Calculated properties

HSE06 gives Ti substituting for Bi in a sheet of BiSbSe3 (1 in 4) (remark: doubtful: the run may have ended in a false, metastable or unconverged electronic or spin state) an ionization potential of 5.50 eV.
PBE gives Ga replacing Al (site 1 of 4) in TaTiAl8 (No. 10) (1 in every 32 substituted) a N(E) within ~0.4 eV of E_F of 0.534 states/eV per atom.
PBEsol predicts that Cu replacing Zn in MgZnSiO4 (No. 74) (1 in every 4 substituted) has a net spin magnetisation per cell of 0.998 μ_B and a maximum local spin moment of 0.594 μ_B.
PBEsol gives Ga replacing Ge in GeSiO4 (No. 82) (1 in every 5 substituted) a unit cell dimension a of 5.006 angstrom, a c of 7.570 angstrom, an average distance from the impurity site to the 4 nearest atoms of 1.820 angstrom and a ΔV_atom/V_atom of 2.261 %.
PBEsol predicts that a film, in (110) orientation, of ScPdSb (roughly 9 angstroms thick, using the ordered phase's crystallographic axes, outermost antimony atoms replaced by cadmium) has a mean nearest-neighbour (NN) spacing of 2.660 angstrom, an out-of-plane distance between the outermost atoms of 6.847 angstrom and a nearest-neighbour separation between a substitutional atom and the host film of 2.742 angstrom.
r²SCAN gives Y4Ti3SnO14 (No. 166) a unit cell dimension a of 7.205 angstrom, a c of 17.62 angstrom, a density of 5.296 g cm⁻³, a mean nearest-neighbour (NN) spacing of 2.031 angstrom and a mean separation ⟨d⟩ between titanium and its 6 closest neighbors of 1.962 angstrom.
PBE gives FeNi3B2(110) (No. 42) (5.4 Å thick film) a N(E) within ~0.2 eV of E_F of 0.866 states/eV per atom, a spin polarisation in the vicinity of the Fermi level of -48.88 % and a maximum local spin moment of 2.597 μ_B.
LDA predicts that cubic gallium nitride(110) (11.3 Å thick film) has a calculated smallest valence-to-conduction band gap at the same k-point of 1.617 eV. Experimentally, bulk GaN (zincblende, F-43m) has a band gap of 3.23 eV (direct, modulated photoreflectance).
PBEsol gives a sheet of SnTeSe (remark: doubtful) a CBM depth below vacuum of 5.20 eV.
r²SCAN gives V (Im-3m) a N(E) within ~0.4 eV of E_F of 1.560 states/eV per atom, a direction-averaged Drude plasma frequency of 8.184 eV and a bulk resistivity × MFP, directional mean of 3.543 10⁻¹⁶ Ω m². Experiment gives V (Im-3m) a plasma energy of 4.92 eV (from infrared Drude fit, optical).
SevenNet-0 (machine-learned potential) gives RuIr (No. 187) an E_form of -0.02 eV atom⁻¹.
PBE+U gives Ni replacing Au in LaAuO2 (No. 166) (25% Ni doping) a net spin magnetisation per cell of 1 μ_B and a maximum local spin moment of 0.925 μ_B.